DFT results

Within DFT (r2SCAN), GaMnIr2 (Fm-3m, cubic) is found to have a net moment of 0.0 μB/atom.
SrNiIn4 (Cmcm) was studied in r2SCAN+rVV10, where its net moment equals 0.0 μB/atom.
Li3Br3Cl2O4 (C2, monoclinic) was studied in r2SCAN+rVV10, where its net moment equals 0.0 μB/atom.
rubidium germanium chloride (Pna21, orthorhombic) was studied in DFT (r2SCAN), where its net moment equals 0.0 μB/atom.
Within r2SCAN+rVV10, MoLi3NaO5 (Cc, monoclinic) is found to have a net moment of 0.0 μB/atom.
Within rev-vdW-DF2, wurtzite indium phosphide is found to have a net moment of 0.0 μB/atom.
ordered In0.25Al0.75As (P-43m, cubic) was studied in r2SCAN+rVV10, where its net moment equals 0.0 μB/atom.
Within DFT (r2SCAN), Hg3Te2I2 (C2, monoclinic) is found to have a net moment of 0.0 μB/atom.
Within DFT-PBEsol, Os4Ru2B7H (P63/mmc, hexagonal) is found to have a net moment of 0.0 μB/atom.
barium trisulfide (P-421m, tetragonal) was studied in r2SCAN+rVV10, where its net moment equals 0.0 μB/atom.
Within DFT (r2SCAN), BePd3 (P4/mmm, tetragonal) is found to have a net moment of 0.0 μB/atom.
Within DFT (r2SCAN), NaCu3S2 (Fd-3m) is found to have a net moment of 0.0 μB/atom.
Within DFT (r2SCAN), NaFr2AsI6 (Fm-3m, cubic) is found to have a net moment of 0.0 μB/atom.
RuZr4As (I422, tetragonal) was studied in r2SCAN+rVV10, where its net moment equals 0.0 μB/atom.
Within DFT (r2SCAN), ZnBa2O2Te (P4/mmm, tetragonal) is found to have a net moment of 0.0 μB/atom.
SnPtSe (P213, cubic) was studied in DFT (r2SCAN), where its net moment equals 0.0 μB/atom.
Within r2SCAN+rVV10, BiI2Br (Immm, orthorhombic) is found to have a net moment of 0.0 μB/atom.
Within DFT (r2SCAN), Pa2Co (I4/mcm) is found to have a net moment of 0.0 μB/atom.
Within r2SCAN+rVV10, LiWO3(OH)·H2O (P1, triclinic) is found to have a net moment of 0.0 μB/atom.
ScErO3 (R-3, rhombohedral) was studied in DFT (r2SCAN) (remark: 4f moments left out), where its net moment equals 0.0 μB/atom.
AcTe (P63/mmc, hexagonal) was studied in DFT (r2SCAN), where its net moment equals 0.0 μB/atom.
Within r2SCAN+rVV10, LaCoC2 (Amm2) is found to have a net moment of 0.0 μB/atom.
Within r2SCAN+rVV10, Sc2OCl2 (P-3m1) is found to have a net moment of 0.0 μB/atom.
Within r2SCAN+rVV10, NaAl2Se3I (Cm) is found to have a net moment of 0.0 μB/atom.
PaO5I (Pna21, orthorhombic) was studied in DFT (r2SCAN), where its net moment equals 0.0 μB/atom.
Pd9SrP3Te2 (P63/mmc, hexagonal) was studied in DFT (r2SCAN), where its net moment equals 0.0 μB/atom.
Within r2SCAN+rVV10, PdCa2 (I4/mmm, tetragonal) is found to have a net moment of 0.0 μB/atom.
CaLi7Ge2 (R-3m, rhombohedral) was studied in DFT (r2SCAN), where its net moment equals 0.1 μB/atom.
Zn2PdBr6 (C2) was studied in r2SCAN+rVV10, where its net moment equals 0.0 μB/atom.
SnNiSe (Pca21, orthorhombic) was studied in DFT (r2SCAN), where its net moment equals 0.0 μB/atom.
HfCuCsSe3 (Cmcm, orthorhombic) was studied in r2SCAN+rVV10, where its net moment equals 0.0 μB/atom.
Within r2SCAN+rVV10, gamma-stannous fluoride (P41212, tetragonal) is found to have a net moment of 0.0 μB/atom.